When Al2CdTe4 in #166 is calculated with HSE06+D3, the volume is 30.0 A^3/atom.
When BiFeO3 (rhombohedral R3c) is measured, the density is 8.33 g/cm³ (powder, X-ray density, XRD Rietveld). When BiFeO3 in #8 is calculated with r2SCAN+U, the calculated density is 7.64 g/cm³ and the E_hull (compound itself excluded from the hull) is 6 meV/atom.
We ran r2SCAN+rVV10 on K2Cu4Si3Te9 in Im-3 and found that its formation energy per atom is -0.27 eV atom⁻¹.
We ran TASK on AlInP2 in #31 and found that its calculated min. direct gap minus Eg (TASK mGGA) is 0.03 eV.